Simulation summary

crystal & space group & functional & result \\
\hline
wulfenite (PbMoO$_{4}$) & - & AFQMC on cohesion (against r²SCAN) & correction by AFQMC to the cohesive energy 0.07 eV per atom \\
ScCrTeO$_{6}$ & P$\bar{3}$1c & hybrid DFT (HSE06) & largest atomic moment 2.44 μB; magnetisation 0.00 T; lead of parallel spins over the best other order -5 meV per magnetic atom \\
tetragonal NH$_{6}$PO$_{4}$ & - & DFT (r2SCAN) & net magnetic moment 0.00 μB per atom \\
Ba$_{2}$VO$_{4}$ & P2$_{1}$/c & DFT (r2SCAN) & bulk modulus 69 GPa \\
GaV3O8 & Cm & hybrid DFT (HSE06) & theoretical least direct gap 2.24 eV; density 4.28 g/cm³; energy above competing phases 30 meV/atom \\
Cu$_{2}$GaAlS$_{4}$ & I$\bar{4}$ & derived from DFT (r²SCAN) & band gap of the r2SCAN run from which G0W0 starts 1.68 eV \\
SnSb$_{4}$Te & P2/m & r²SCAN+rVV10 & formation energy 0.01 eV per atom \\
Mg$_{3}$Nb$_{6}$O$_{11}$ & P$\bar{3}$m1 & hybrid DFT (HSE06) & formation energy -2.56 eV per atom \\